Task: estimate the DFT (r2SCAN) result for tetragonal ordered Ta0.75Nb0.25W in P4/mmm, tetragonal.
Answer: e-ph resistivity at 300 K (I ∥ ab) 6.765 micro-ohm cm, phonon-limited electrical resistivity ρc at 300 K 8.289 micro-ohm cm, electron-phonon coupling parameter 0.462 and electron mean free path λ (300 K) 10.79 nm

Q: What does DFT (r2SCAN) give for MAX-phase Ta2GaC?
A: The e-ph resistivity at 300 K (I ∥ ab) is 14.90 micro-ohm cm, the phonon-limited electrical resistivity ρc at 300 K is 52.87 micro-ohm cm, the electron-phonon coupling parameter is 0.451 and the electron mean free path λ (300 K) is 7.256 nm.

Task: estimate the DFT (r2SCAN) result for PdPtGe in P63mc.
Answer: e-ph resistivity at 300 K (I ∥ ab) 6.877 micro-ohm cm, phonon-limited electrical resistivity ρc at 300 K 8.330 micro-ohm cm, electron-phonon coupling parameter 0.241 and electron mean free path λ (300 K) 16.27 nm

Q: What does DFT (r2SCAN) give for Zr5MoC2N4 in P-6m2?
A: The e-ph resistivity at 300 K (I ∥ ab) is 40.24 micro-ohm cm, the phonon-limited electrical resistivity ρc at 300 K is 92.17 micro-ohm cm, the electron-phonon coupling parameter is 0.503 and the electron mean free path λ (300 K) is 4.524 nm.

Task: estimate the DFT-PBEsol result for rhombohedral Zr3BN in R-3, rhombohedral (on the lattice of Zr3CN).
Answer: e-ph resistivity at 300 K (I ∥ ab) 85.11 micro-ohm cm, phonon-limited electrical resistivity ρc at 300 K 87.89 micro-ohm cm, electron-phonon coupling parameter 0.619 and electron mean free path λ (300 K) 2.435 nm

Q: What does DFT (r2SCAN) give for rhombohedral PtNiSi4 in R-3m, rhombohedral?
A: The e-ph resistivity at 300 K (I ∥ ab) is 17.89 micro-ohm cm, the phonon-limited electrical resistivity ρc at 300 K is 22.79 micro-ohm cm, the electron-phonon coupling parameter is 0.438 and the electron mean free path λ (300 K) is 8.476 nm.

Q: What does DFT (r2SCAN) give for tetragonal Ti3VC2N2 in P4mm, tetragonal (remark: doubtful)?
A: The e-ph resistivity at 300 K (I ∥ ab) is 67.48 micro-ohm cm, the phonon-limited electrical resistivity ρc at 300 K is 304.6 micro-ohm cm, the electron-phonon coupling parameter is 2.260 and the electron mean free path λ (300 K) is 1.880 nm.

Task: estimate the DFT (r2SCAN) result for hexagonal Ti2CAs in P63/mmc, hexagonal.
Answer: e-ph resistivity at 300 K (I ∥ ab) 49.66 micro-ohm cm, phonon-limited electrical resistivity ρc at 300 K 32.11 micro-ohm cm, electron-phonon coupling parameter 0.727 and electron mean free path λ (300 K) 3.123 nm

Task: estimate the DFT (r2SCAN) result for tetragonal TaPd2In in P4/mmm, tetragonal (remark: doubtful).
Answer: e-ph resistivity at 300 K (I ∥ ab) 21.99 micro-ohm cm, phonon-limited electrical resistivity ρc at 300 K 21.05 micro-ohm cm, electron-phonon coupling parameter 0.739 and electron mean free path λ (300 K) 5.468 nm

Task: estimate the DFT-PBEsol result for hexagonal PdRh3 in P-6m2, hexagonal.
Answer: e-ph resistivity at 300 K (I ∥ ab) 14.19 micro-ohm cm, phonon-limited electrical resistivity ρc at 300 K 12.46 micro-ohm cm, electron-phonon coupling parameter 0.495 and electron mean free path λ (300 K) 3.821 nm

Task: estimate the DFT (r2SCAN) result for hexagonal Mg3La3Zn2Al in P-62m, hexagonal.
Answer: e-ph resistivity at 300 K (I ∥ ab) 152.9 micro-ohm cm, phonon-limited electrical resistivity ρc at 300 K 90.61 micro-ohm cm, electron-phonon coupling parameter 0.585 and electron mean free path λ (300 K) 2.539 nm

Task: estimate the DFT-PBEsol result for hexagonal Li2CuAs in P63/mmc, hexagonal.
Answer: e-ph resistivity at 300 K (I ∥ ab) 18.55 micro-ohm cm, phonon-limited electrical resistivity ρc at 300 K 70.98 micro-ohm cm, electron-phonon coupling parameter 0.162 and electron mean free path λ (300 K) 18.72 nm

Q: What does DFT (r2SCAN) give for rhombohedral Ta2AlC in R3m, rhombohedral?
A: The e-ph resistivity at 300 K (I ∥ ab) is 9.867 micro-ohm cm, the phonon-limited electrical resistivity ρc at 300 K is 58.39 micro-ohm cm, the electron-phonon coupling parameter is 0.323 and the electron mean free path λ (300 K) is 10.64 nm.
As measured, Ta2AlC (P63/mmc) has a resistivity of 23 μΩ cm (273 K).

Task: estimate the DFT (r2SCAN) result for tetragonal CoAuSn4 in P4/mmm, tetragonal.
Answer: e-ph resistivity at 300 K (I ∥ ab) 18.86 micro-ohm cm, phonon-limited electrical resistivity ρc at 300 K 17.68 micro-ohm cm, electron-phonon coupling parameter 0.343 and electron mean free path λ (300 K) 9.178 nm

Task: estimate the DFT-PBEsol result for rhombohedral ScNbC2 in R-3m, rhombohedral (on the lattice of TiNbC2).
Answer: e-ph resistivity at 300 K (I ∥ ab) 13.36 micro-ohm cm, phonon-limited electrical resistivity ρc at 300 K 11.80 micro-ohm cm, electron-phonon coupling parameter 0.178 and electron mean free path λ (300 K) 22.20 nm

Task: estimate the DFT-PBEsol result for Ti4GaSnN2 in P-6m2 (on the lattice of Zr4GaSnN2).
Answer: e-ph resistivity at 300 K (I ∥ ab) 36.97 micro-ohm cm, phonon-limited electrical resistivity ρc at 300 K 182.6 micro-ohm cm, electron-phonon coupling parameter 0.594 and electron mean free path λ (300 K) 3.063 nm

Task: estimate the DFT-PBEsol result for tetragonal Au2Cu in I4/mmm, tetragonal.
Answer: e-ph resistivity at 300 K (I ∥ ab) 3.125 micro-ohm cm, phonon-limited electrical resistivity ρc at 300 K 3.281 micro-ohm cm, electron-phonon coupling parameter 0.185 and electron mean free path λ (300 K) 29.55 nm

Q: What does DFT (r2SCAN) give for trigonal Ta2Nb3CN4 in P3m1, trigonal?
A: The e-ph resistivity at 300 K (I ∥ ab) is 16.92 micro-ohm cm, the phonon-limited electrical resistivity ρc at 300 K is 142.4 micro-ohm cm, the electron-phonon coupling parameter is 0.229 and the electron mean free path λ (300 K) is 9.285 nm.

Task: estimate the DFT (r2SCAN) result for Zr4AlSn in I422.
Answer: e-ph resistivity at 300 K (I ∥ ab) 55.22 micro-ohm cm, phonon-limited electrical resistivity ρc at 300 K 41.55 micro-ohm cm, electron-phonon coupling parameter 0.395 and electron mean free path λ (300 K) 3.820 nm

Task: estimate the DFT (r2SCAN) result for rhombohedral Mg4PdAg2 in R-3m, rhombohedral.
Answer: e-ph resistivity at 300 K (I ∥ ab) 6.547 micro-ohm cm, phonon-limited electrical resistivity ρc at 300 K 9.995 micro-ohm cm, electron-phonon coupling parameter 0.252 and electron mean free path λ (300 K) 17.82 nm

Task: estimate the DFT (r2SCAN) result for tetragonal Mg5Au in P4/mmm, tetragonal (on the lattice of Mg5Ni).
Answer: e-ph resistivity at 300 K (I ∥ ab) 4.855 micro-ohm cm, phonon-limited electrical resistivity ρc at 300 K 5.900 micro-ohm cm, electron-phonon coupling parameter 0.259 and electron mean free path λ (300 K) 20.55 nm

Task: estimate the DFT (r2SCAN) result for tetragonal PtCu in P4/nmm, tetragonal.
Answer: e-ph resistivity at 300 K (I ∥ ab) 4.769 micro-ohm cm, phonon-limited electrical resistivity ρc at 300 K 7.593 micro-ohm cm, electron-phonon coupling parameter 0.229 and electron mean free path λ (300 K) 16.15 nm

Task: estimate the DFT (r2SCAN) result for trigonal TiTaNbC3 in P-3m1, trigonal.
Answer: e-ph resistivity at 300 K (I ∥ ab) 24.14 micro-ohm cm, phonon-limited electrical resistivity ρc at 300 K 25.99 micro-ohm cm, electron-phonon coupling parameter 0.694 and electron mean free path λ (300 K) 4.361 nm

Q: What does DFT-PBEsol give for hexagonal MoAs in P-6m2, hexagonal (-3% uniaxial strain along [0001], other dimensions held)?
A: The e-ph resistivity at 300 K (I ∥ ab) is 13.40 micro-ohm cm, the phonon-limited electrical resistivity ρc at 300 K is 9.733 micro-ohm cm, the electron-phonon coupling parameter is 0.238 and the electron mean free path λ (300 K) is 10.11 nm.